First-principles data

formula & case & functional & remark & ¹⁷O quadrupole coupling constant (C_Q) [MHz] \\
\hline
amorphous Ga-Zn-O with Ga:Zn = 5:1 & O atom (bonded to 1 Ga and 2 Zn; 3.19 Å from the defect) at interstitial H (charge +1; as a hydroxyl; nearest metals Ga at 2.3 Å, Ga at 2.4 Å, Ga at 2.7 Å, Ga at 2.9 Å and Ga at 3.0 Å) & HSE06 on r2SCAN geometries & such values missed their lab check; a learned potential made the glass & 5.18 \\
amorphous Ga2O3 & O atom (bonded to 3 Ga; 3.59 Å from the defect) at interstitial H (charge +1; as a hydroxyl; nearest metals Ga at 2.4 Å, Ga at 2.4 Å, Ga at 2.8 Å, Ga at 3.0 Å and Ga at 3.3 Å) & HSE06 on r2SCAN geometries & such values missed their lab check; a learned potential made the glass & 5.89 \\